Calculated properties

* GaRuY₂ (P4/mmm): r²SCAN nearest neighbours (Y–Ru) 2.96 Å, nearest neighbours (Y–Ga) 3.09 Å